Simulation summary

HLE17 run on PtBr2I2 (Cmmm), Se incorporated on the I sublattice (Se_{I}), 1 in 10 finished: net spin moment of the cell = 0.997 μB, largest spin moment on one atom = 0.635 μB
GGA-PBEsol run on Sr4RuGaO8 (Cmmm), neutral Sr vacancy (V_{Sr}) (site 2 of 2), 28-atom cell (remark: not the ground state) finished: net spin moment of the cell = 4 μB, largest spin moment on one atom = 1.096 μB